Be$_{2}$Sn$_{2}$PAs$_{3}$ (space group C2, No. 5), +1.5% biaxial strain in the (001) plane by DFT (r2SCAN) -> energy difference ΔE with respect to the unstrained lattice 4.275 meV per atom, mean biaxial stress (tension positive) 2.066 GPa
La$_{2}$PSe (space group R-3m, No. 166) by r2SCAN+D3(BJ)-ATM -> heat of formation -2.14 eV per atom
TaTi3Au2 (space group Amm2) by MS-PBEl -> near-Fermi-level density of states (DOS, window half-width ≈ 0.2 eV) 0.950 states/eV per atom
Ga$_{2}$AlBP$_{4}$ (space group Amm2, No. 38), -4.5% uniaxial strain along [010], other dimensions held by DFT (PBEsol) (remark: without LO-TO splitting) -> top zone-centre optical mode 671 1/cm